Simulation summary

Calculations on As on In's site in zinc-blende InP in F-43m (charge +1, spin 1/2, about Td symmetry, nucleus: In with 4 P at 2.55 to 2.56 Å, 4.93 Å from the atom with the most spin, mean of 6 alike) with HSE (remark: the isotropic part lacks core polarization) yield a principal ¹¹⁵In hyperfine coupling constant of smallest magnitude of 3.92 MHz, an intermediate-magnitude principal value of the ¹¹⁵In hyperfine tensor of 4.01 MHz and a largest-magnitude principal value of the ¹¹⁵In hyperfine tensor of 4.34 MHz.